Calculated properties

According to GGA-PBEsol, the band of the Zn-C stretch of CH2 bonded to C and Zn (mixed with the bend of OH bonded to Hf and Si; one mode per cell) at the reacting site after the step Hf-O-H* + ZnEt2 → Hf-O-ZnEt* + C2H6 (earlier: HfCl4 binds at O-H and loses Cl as HCl, then H2O replaces the grafted group's Cl with OH, releasing HCl (three times)) on α-cristobalite SiO2(101) with 4.9 single silanols per nm² (1.6 nm² cell) (remark: another conformer than in r2SCAN+rVV10; the product may have lower forms) has a mean length of the stretching bonds of 1.912 Å.

At the rev-vdW-DF2 level, the band of the antisymmetric Si-N stretch of NH bonded to two Si (mixed with the bend of OH bonded to Si; one mode per cell) at the reacting site after the step O-H* + HfCl4 → O-HfCl3* + HCl on β-phase Si₃N₄ (0001) surface with areal densities of 6.0 OH/nm² and 6.0 NH/nm² (1.5 nm² surface cell) (remark: the product may have lower forms) shows a mean length of the stretching bonds of 1.708 Å.

At the GGA-PBEsol level, the band of the C-H stretch of CH2 bonded to C and Ru (the higher in wavenumber of 2 such; one mode per cell) at the reacting site after the step Pt(MeCp)Me3 → C9H15Pt* + H* (Pt(MeCp)Me3 dissociates at a C-H bond of the ring's methyl) on p(2×2)-O on Ru(0001) at a quarter monolayer in hcp hollows (1.0 nm² surface cell) (remark: the product may have lower forms) shows a mean length of the stretching bonds of 1.109 Å.

At the GGA-PBEsol level, the band of the O-H stretch of OH bonded to two Hf and Mo (one mode per cell) at the reacting site before the step O-H* + O-MoO2Cl* → (O)2MoO2* + HCl (earlier: MoO2Cl2 binds at O-H and loses Cl as HCl) on hydroxylated monoclinic HfO2(001), with 7.6 bridging OH per nm² (1.1 nm² cell) shows a mean length of the stretching bonds of 0.977 Å.